Calculated properties

crystal, symmetry, theory, superconducting transition temperature for μ* = 0.10 [K], superconducting transition temperature for μ* = 0.16 [K]
orthorhombic Hf3B4, "Immm, orthorhombic", r2SCAN meta-GGA, 0.00, 0.00
hexagonal Au2InGa2, "P63/mmc, hexagonal", r2SCAN meta-GGA, 0.77, 0.18